[MS0] Sr2RhCdN (P4/mmm): density of states within about 0.2 eV of the Fermi level = 0.375 states/eV per atom
[GAM] W8Pt (I4/mmm), at 12 GPa: density of states within about 0.2 eV of the Fermi level = 0.732 states/eV per atom
[MS1] orthorhombic VCr2InB4 (Pmmm): density of states within about 0.2 eV of the Fermi level = 0.482 states/eV per atom
[r2SCAN+SOC] tetragonal Pd2AuIn (P4/mmm): density of states within about 0.2 eV of the Fermi level = 0.177 states/eV per atom
[MS2] TaNb2CN2 (P3m1), on the lattice of TaW2CN2: density of states within about 0.2 eV of the Fermi level = 0.375 states/eV per atom
[r2SCAN] tetragonal Cu4AgAl5 (P4/mmm), -2.4% uniaxial strain along [110]: density of states within about 0.2 eV of the Fermi level = 0.304 states/eV per atom
[r2SCAN] Cr2Ir (Cmcm): density of states within about 0.2 eV of the Fermi level = 1.145 states/eV per atom
[r2SCAN+D3(BJ)-ATM] rhombohedral Bi2SbGaTe6 (R3m): density of states within about 0.2 eV of the Fermi level = 0.091 states/eV per atom
[PBEsol] TiVSnS6 (R3): density of states within about 0.2 eV of the Fermi level = 0.303 states/eV per atom
[vdW-DF3-opt1] tetragonal ordered SrRhGe0.5Si0.5 (P4mm), -3% biaxial strain in the (001) plane, other dimensions held (remark: doubtful: it relaxed to a cell whose proportions differ from the given one's by over 8%): density of states within about 0.2 eV of the Fermi level = 0.548 states/eV per atom, energy relative to the unstrained cell = 24.56 meV/atom, mean in-plane stress, positive in tension = -5.960 GPa
[vdW-DF3-opt2] Ba2Zn7Sn (P-4m2): density of states within about 0.2 eV of the Fermi level = 0.641 states/eV per atom
[TPSS] 1T-CrTe2, on the lattice of NbTe2: density of states within about 0.2 eV of the Fermi level = 0.518 states/eV per atom, mean Fermi velocity = 4.501 10⁵ m/s, spin polarisation near the Fermi level = 49.03 %, largest spin moment on one atom = 2.810 μB
[PBEsol+SOC] tetragonal Ce2Pt4ZnSn3 (P-4m2): density of states within about 0.2 eV of the Fermi level = 2.103 states/eV per atom, largest spin moment on one atom = 0.637 μB, largest orbital moment on one atom, in size = 0.703 μB
[PBEsol] orthorhombic Hf3GeN (Cmcm): density of states within about 0.2 eV of the Fermi level = 0.381 states/eV per atom
[r2SCAN+D3(BJ)] orthorhombic NdS3 (Cmcm), at 2 GPa: density of states within about 0.2 eV of the Fermi level = 1.128 states/eV per atom, spin polarisation near the Fermi level = 85.67 %, largest spin moment on one atom = 2.722 μB
[r2SCAN] orthorhombic CrFeIr2 (Pmmm), +2% biaxial strain in the (001) plane: density of states within about 0.2 eV of the Fermi level = 0.865 states/eV per atom, mean Fermi velocity = 3.596 10⁵ m/s, spin polarisation near the Fermi level = 0.76 %, largest spin moment on one atom = 3.299 μB
[WC] hexagonal NbIrSi (P-62m), on the lattice of MoIrSi: density of states within about 0.2 eV of the Fermi level = 0.949 states/eV per atom
[PBEsol] tetragonal Ta4Nb5 (I4/mmm): density of states within about 0.2 eV of the Fermi level = 1.363 states/eV per atom
[OFR2] Co4CdIn3 (P4/mmm): density of states within about 0.2 eV of the Fermi level = 0.603 states/eV per atom
[HSE12] Sc3GeN (Pm-3m), at 3 GPa: density of states within about 0.2 eV of the Fermi level = 0.413 states/eV per atom
[rSCAN] hexagonal Hf4GaGeB2 (P-6m2), on the lattice of Hf4GaGeC2: density of states within about 0.2 eV of the Fermi level = 0.441 states/eV per atom
[PBEsol] orthorhombic MgZr3Ir2NiGa2 (Amm2): density of states within about 0.2 eV of the Fermi level = 0.587 states/eV per atom
[MS-B86bl] orthorhombic ordered BaSi1.5Ge0.5 (Imm2): density of states within about 0.2 eV of the Fermi level = 0.534 states/eV per atom
[v2-sregTM] monoclinic MnPt3Co2 (Pm), on the lattice of MnFe3Co2: density of states within about 0.2 eV of the Fermi level = 1.151 states/eV per atom, spin polarisation near the Fermi level = 16.60 %, largest spin moment on one atom = 1.537 μB